B2 MnPd, [110]–[001] shear strain: +1.8% by PBEsol+SOC (remark: not the ground state) → density of electronic states g(E) within roughly 0.2 eV on either side of the Fermi level 0.579 states/eV per atom, highest spin magnetic moment among all atomic sites 3.915 μB, maximum absolute local orbital moment 0.027 μB [experiment: unstrained MnPd (P4/mmm): ordered moment = 4.4 μB (for Mn, neutron diffraction)]
cubic LiHfIrSn in F-43m, no. 216 by MS2 → cell volume per atom 16.3 Å^3/atom
hexagonal Hf2InN in P63/mmc, no. 194 by PET-OMat-S (machine-learned potential) (remark: without LO-TO splitting) → ω_max(Γ) 517 cm-1
Ba3HfZr2O9 in P-3m1 by DFT-HSE06 → E_form -3.43 eV/atom
hexagonal PdZn3 in P63/mmc, no. 194 by DFT (LDA) → calculated energy gap 0.00 eV
tetragonal LiCuGa2Se4 in I-42m, no. 121, +1% [100] uniaxial strain by DSH → calculated direct band gap 2.114 eV
CaRuCdH6 in Cm by DFT-HSE06 → calculated energy gap 3.90 eV
orthorhombic ordered In0.8Al0.2P in Imm2, no. 44 by DFT-r2SCAN → average high-frequency dielectric constant 9.080, isotropically averaged refractive index n(λ → ∞) 3.013